Calculated properties

| crystal | space group | functional | remark | κe (Wiedemann–Franz, 300 K) [W/(m K)] | bulk modulus divided by modulus of rigidity | P-wave velocity VP [km s⁻¹] | transverse elastic wave velocity vt [km s⁻¹] | Debye-averaged speed of sound [km s⁻¹] | T_Debye [K] | glass limit of κ_lat [W/(m K)] |
|---|---|---|---|---|---|---|---|---|---|---|
| AgPd₂La₂ | P4/mbm | DFT-r2SCAN | metallic, and in good metals electrons carry most of the heat | 13 | 3.51 | 3.50 | 1.59 | 1.79 | 184 | 0.44 |